With MACE-MPA-0 (machine-learned potential), we obtain for Bi2RuScO6 (P4/mmm) an elastic stiffness constant C44 of 40.12 GPa, a Poisson's ratio from the Hill-averaged bulk and shear moduli of 0.346, a longitudinal sound velocity v_l (polycrystalline) of 5.300 km s⁻¹, a shear sound speed (polycrystalline) of 2.574 km s⁻¹ and a Debye temperature derived from elastic moduli of 364.9 K.
Calculations on Ti2ZrSe5Te (P3m1) with r²SCAN yield an average DOS within approximately ±0.2 eV of the Fermi level of 0.215 states/eV per atom.